First-principles data

compound	system	method	remark	Δ‡G at 80 °C (greatest increase from the reactants or any preceding local minimum) [kJ mol⁻¹]	per-bond log10 TST rate (rate in s⁻¹) for 1 M preassociated etchant at T = 80 °C
aqueous cleavage of the B-O bond of B(OH)2-OSi(OH)3 (a cluster model of borosilicate glass) by two HF	explicit solvation by 3 extra waters, 1 molar etchant in preassociated form, associative channel	ωB97M-V/SMD//B3LYP-D4	this method missed its lab check; the change with temperature is unreliable	58.8	4.2